Calculated properties

Compound & Symmetry & Case & Method & Remark & Result \\
\hline
clean molybdenum (110) surface & - & ordered monolayer of the thiol C10H5F17S (R-SH → RS* + ½ H2, R = 1H,1H,2H,2H-perfluorodecyl) & rev-vdW-DF2 & not checked against measurements; a small difference, which magnifies errors & reaction energy per added molecule (on going from 2.38 to 2.86 per nm², negative if favourable) -3.1 eV; reaction energy per added molecule (on going from 2.86 to 3.58 per nm², negative if favourable) -2.7 eV \\
MgO & Fm$\bar{3}$m & C$_\text{O}$ defect, charge 0, spin 1, about D3d symmetry & r2SCAN on HSE06 geometries & - & net spin on all the C atoms 1.44 electrons; net spin on all the Mg atoms 0.25 electrons; net spin on all the O atoms 0.31 electrons \\
GeO$_2$ film on the Ge(111) substrate & - & Ge atom (bonded to 3 O at 1.74 to 1.76 Å and 1 Ge at 2.48 Å; 1.6 Å into the amorphous GeO2 from the interface) in a stack & HSE06 hybrid DFT & one small model of the interface & intrinsic-atomic-orbital (IAO) charge of Ge (ground state) 1.33 e \\
the gas-phase reaction Ag(NEtMe) → Ag + NEtMe & - & - & r2SCAN-D4//PBE0-D3(BJ) & not checked against measurements & bond dissociation enthalpy at 298 K 116.7 kJ/mol \\
amorphous In-Ga-Zn oxide (In:Ga:Zn = 4:2:3) & - & In atom (bonded to 6 O; 2.67 Å from the defect) at interstitial H (charge +1; as a hydroxyl; nearest metals In at 2.7 Å, Ga at 2.7 Å, In at 2.8 Å, In at 2.8 Å and Ga at 3.2 Å) & r2SCAN meta-GGA & such values missed their lab check, which had only other elements; a learned potential made the glass & quadrupole coupling C_Q of ¹¹⁵In 114 MHz; field-gradient asymmetry η 0.86 \\
alpha-Ga$_2$O$_3$ & - & Pt$_\text{Ga}$ defect & DD-RSH-CAM & this charge state isn't settled & distance from the Pt atom to its nearest neighbour, O (charge 0) 2.02 Å; displacement of the Pt atom from the lattice site (charge 0) 0.09 Å; distance from the Pt atom to its nearest neighbour, O (charge -1) 2.02 Å; displacement of the Pt atom from the lattice site (charge -1) 0.08 Å \\
dissociation of adsorbed SiH$_3$I into SiH$_2$I* and H* on Si-terminated NbSi$_2$(10$\bar{1}$2) & - & - & r2SCAN+rVV10//rev-vdW-DF2 & the same calculation in rev-vdW-DF2 missed its lab check; it probably has a faster way to split; the saddle is mainly another motion than the bond's breaking & activation barrier from the adsorbed reactant 0.14 eV; energy of the transition state relative to the gas-phase reactant -0.39 eV \\
In-Ga-Zn oxide (amorphous, 4:1:1 metal atomic ratio) & - & O atom (bonded to 3 In and 1 Zn; 2.58 Å from the defect) at an O vacancy holding one H (charge -1; as H on metal; the missing O was bonded to 3 In and 1 Zn; nearest metals Zn at 1.6 Å, In at 2.1 Å, In at 2.2 Å, In at 3.6 Å and In at 3.7 Å) & r2SCAN meta-GGA & such values missed their lab check; a learned potential made the glass; it may ionize in a larger cell; metals trap two of the electrons, and in HSE06 such forms are almost never as stable as charge +1; includes a lasting rearrangement of the glass & quadrupole coupling C_Q of ¹⁷O 3.03 MHz; field-gradient asymmetry η 0.66 \\
the aqueous cleavage of the Si-O bond of Si(CH3)3-OSi(OH)3 (a cluster model of a silylated oxide or low-k film) by F⁻ & - & 3 further explicit waters, etchant at 1 mol/L, associative path & r2SCAN-D4/SMD//B3LYP-D4 & this method missed its lab check; the change with temperature is unreliable & log10 of the Eyring rate per bond in s⁻¹ (80 °C, 1 mol/L of etchant) -2.0 \\
isolated neutral Cl–Hg atom pair & - & lowest electronic state found, spin-unrestricted & scalar-relativistic r2SCAN & - & net number of unpaired spins (0.7 Å apart) 1; net number of unpaired spins (0.8 Å apart) 1; net number of unpaired spins (0.9 Å apart) 1; net number of unpaired spins (1 Å apart) 1; net number of unpaired spins (1.1 Å apart) 1; net number of unpaired spins (1.2 Å apart) 1 \\
missing O atom near the interface of amorphous SiO$_2$ with amorphous InGaZnO$_4$, atomistic model 2 & - & 0.5 Å into the amorphous SiO2 from interface 2, at a site bonded to 1 Si + 2 Zn & HSE06 hybrid DFT & one site in one model; a metastable level; includes a wider rearrangement of the stack; this method missed its lab check; includes rebonding & vertical level above valence band of amorphous InGaZnO4 (charge 0 to +1) 0.49 eV; relaxation energy after the vertical transition (charge 0 to +1) 1.60 eV; mass-weighted displacement ΔQ between the charge states (+1/0) 21.7 amu^½ Å \\
In-Ga-Zn oxide (amorphous, 10:1:1 metal atomic ratio) & - & In atom (bonded to 5 O at 2.02 to 2.23 Å), defect-free, quenched sample 1 & HSE06 on r2SCAN geometries & such values missed their lab check, which had only other elements; a learned potential made the glass & quadrupole coupling C_Q of ¹¹⁵In 199 MHz \\
interstitial O in amorphous InGaZnO4 of low density (5.53 g/cm³) & - & at a site where it rests at charge 0 as a peroxide ion, with O bonded to Zn at 2.06 Å, Ga at 2.23 Å, In at 2.43 Å, and O bonded to Zn at 2.03 Å, In at 2.19 Å & HSE06 hybrid DFT & a learned potential made the glass; not checked against measurements, and a related check on crystals missed; the RPA puts such levels lower in energy; one site in one model & transition level below conduction band (0/-2) 0.91 eV \\
gas-phase abstraction Ru(C6H6)(chd) + Cl → Ru(cyclo[CH2CHCHCHCHCH])(C6H6) + HCl & - & chd: 1,3-cyclohexadiene & transition-state theory with Eckart tunneling on r2SCAN-D4//ωB97X-D3(BJ) & not checked against measurements; in ωB97M-V at 300 °C it's limited by collisions, so only an upper bound; overstated, as the saddle lies below the reactants & log10 of the rate constant in cm³ molecule⁻¹ s⁻¹ (100 °C, high-pressure limit) -9.4; log10 of the rate constant in cm³ molecule⁻¹ s⁻¹ (200 °C, high-pressure limit) -9.4; log10 of the rate constant in cm³ molecule⁻¹ s⁻¹ (300 °C, high-pressure limit) -9.3; log10 of the rate constant in cm³ molecule⁻¹ s⁻¹ (400 °C, high-pressure limit) -9.3 \\
Si$_2$Cl$_6$* → SiCl$_2$SiCl$_3$* + Cl* on the Si-terminated (10$\bar{1}$1) surface of hexagonal MoSi$_2$ & - & - & r2SCAN+rVV10//rev-vdW-DF2 & the same calculation in rev-vdW-DF2 missed its lab check & activation barrier from the adsorbed reactant 0.74 eV; energy of the transition state relative to the gas-phase reactant 0.18 eV \\
hydroxylated monoclinic HfO$_2$ ($\bar{1}$11) facet with 2.3 terminal OH and 2.3 μ-OH groups per nm² & - & surface O atom (bonded to H and 3 Hf; donating an H bond to Cl; 1.1 Å below the adsorbate-free surface's top heavy atom) beside reacted Si(nPr)Cl3 (split into C3H7Cl2Si (on Hf and O) and Cl (on Hf)), coverage 0.76 per nm² & r2SCAN+rVV10 & other products may be lower & bond length O-H 0.98 Å; shortest bond length O-Hf 2.21 Å; longest bond length O-Hf 2.43 Å; hydrogen-bond length from H to its acceptor (donated to Cl) 2.31 Å \\
SiBr4 adsorbed on bare Ge(100), with buckled dimers (p(2×2)) & - & coverage 0.78 per nm², intact & HSE06-D3//r2SCAN+rVV10 & the same calculation in r2SCAN+rVV10 missed its lab check; at best metastable, as a reacted form is lower in r2SCAN+rVV10 & adsorption energy (negative if bound) -0.81 eV \\
butanal adsorbed on Si(100)-(2×1), with one Cl on each dimer atom & - & coverage 0.85 per nm², intact & r2SCAN+rVV10 & not checked against measurements; at best metastable, as a reacted form is lower in r2SCAN+rVV10 & adsorption energy (negative if bound) -0.31 eV \\
monoclinic As2Se3 & P21/c & interstitial Al & HSE06 hybrid DFT & a lower state may be missing; this method missed its lab check & transition level above valence band (+3/+1) 0.71 eV; transition level below conduction band (+3/+1) 1.35 eV \\
P4mm BaTiO$_3$(001) slab between two RuO$_2$-terminated SrRuO$_3$(001) electrodes held at the same potential & - & 17 cation planes thick, ending in BaO, at -3% biaxial strain, cubic perovskite SrRuO3 strained to fit the film, abrupt single-domain model & spin-polarized r2SCAN+rVV10 on geometries relaxed without spin & the same calculation in HSE06 missed its lab check; sensitive to the k-mesh; sensitive to spin; carriers spilled into the film in r2SCAN+rVV10, so barriers and fields reflect a pinned band edge, not the interface & electron barrier (interface that the polarization points away from) 1.19 eV; electron barrier (interface that the polarization points toward) -0.01 eV; hole barrier (interface that the polarization points away from) 1.10 eV; hole barrier (interface that the polarization points toward) 2.30 eV \\
gas-phase reaction SiHMe(OEt)2 + HF → SiHF(OEt)2 + CH4 & - & - & transition-state theory on ωB97M(2)//PBE0-D3(BJ) & not checked against measurements; the barrier from the reactants' complex may be much higher & log10 of the rate per molecule in s⁻¹ under 100 Pa of the co-reactant (200 °C) -13.4; log10 of the rate per molecule in s⁻¹ under 100 Pa of the co-reactant (300 °C) -10.7; log10 of the rate per molecule in s⁻¹ under 100 Pa of the co-reactant (400 °C) -8.8 \\
wurtzite AlN & P63mc & C on N's site next to a vacancy of N, charge +1, spin 1/2, about Cs symmetry, nucleus: C with 4 Al at 1.85 to 1.99 Å, part of the defect, 4.44 Å from the atom with the most spin & r2SCAN on HSE06 geometries & in a test radical the isotropic part was over 25% off the all-electron value & isotropic ¹³C hyperfine coupling a 26.5 MHz; axial ¹³C hyperfine coupling b (A∥ = a + 2b) 12.7 MHz \\
β-Si$_3$N$_4$ & - & B$_\text{Si}$-P$_\text{Si}$ pair, charge -1, spin 1/2, about C1 symmetry, nucleus: B with 4 N at 1.59 to 1.61 Å, part of the defect, 3.04 Å from the atom with the most spin & PBEsol on HSE06 geometries & this charge is never the stable one & isotropic ¹¹B hyperfine coupling a 63.3 MHz; axial ¹¹B hyperfine coupling b (A∥ = a + 2b) 5.61 MHz; quadrupole coupling eQVzz/h of ¹¹B -0.24 MHz; net spin on the atom (in its Voronoi cell) 0.054 electrons \\
bare Ru(0001) & - & reaction AlH3(NMe3) → AlH2(NMe3)* + H* (AlH3(NMe3) = trihydrido(trimethylamine)aluminium) at a full inhibitor layer of aniline (bound by aniline → C6H6N* + ½ H2; 1.9 per nm²), 1.57 nm² cell, gas at 10 Pa & transition-state theory on optB88-vdW//r2SCAN+rVV10 & not checked against measurements; assumes that the H is carried off; no path to this product was searched; with estimated vibrations & log10 of the net rate per site in s⁻¹, ignoring competing reactions (150 °C) 4.4; log10 of the net rate per site in s⁻¹, ignoring competing reactions (250 °C) 4.4; log10 of the net rate per site in s⁻¹, ignoring competing reactions (350 °C) 4.3 \\